DFT results

MgNiPd6 [P4/mmm]; r2SCAN; per-atom electron population of the occupied Ni(3d) states 8.7; Ni 3d-band center vs. E_F (occupied states) -2.02 eV; per-atom electron population of the occupied Pd(4d) states 9.4; Pd 4d-band center vs. E_F (occupied states) -2.74 eV
CaPdCuP2 [I-4m2]; r2SCAN; per-atom electron population of the occupied Pd(4d) states 9.3; Pd 4d-band center vs. E_F (occupied states) -3.90 eV; per-atom electron population of the occupied Cu(3d) states 9.7; Cu 3d-band center vs. E_F (occupied states) -3.51 eV; per-atom electron population of the occupied P(3p) states 4.1; P 3p-band center vs. E_F (occupied states) -4.60 eV
CrHP2O7·7H2O [P-1]; r²SCAN+U+rVV10; per-atom electron population of the occupied Cr(3d) states 4.0; DOS-weighted average of E − E_VBM over occupied Cr 3d states -2.01 eV; per-atom electron population of the occupied H(1s) states 0.4; DOS-weighted average of E − E_VBM over occupied H 1s states -7.32 eV; per-atom electron population of the occupied P(3p) states 1.1; DOS-weighted average of E − E_VBM over occupied P 3p states -5.78 eV
HfRh6In5 [Cmmm]; r2SCAN; per-atom electron population of the occupied In(5p) states 2.0; In 5p-band center vs. E_F (occupied states) -4.10 eV